Computed values

PBE+D3(BJ) gives VWS₂Se₂ (P-6m2) a ρ_calc of 6.921 g/cm^3, a mean distance to the closest neighbouring atom of 2.440 Å, a unit-cell parameter a of 3.207 Å, a unit-cell edge length c of 12.30 Å and an average distance from the V site to its 6 nearest neighbors of 2.461 Å.
PBE+U gives ZrNi₂O₄ (C2/c) a maximum atom-resolved spin moment of 1.810 μ_B.
DFT-PBE gives 2H-WSe₂ (+1.5% (0001) biaxial strain, out-of-plane dimension fixed) an average electron effective mass of 0.54 m_0.
DFT-PBEsol gives Nb₇HfN₈ (Cmmm) a volume per atom of 10.6 A^3/atom.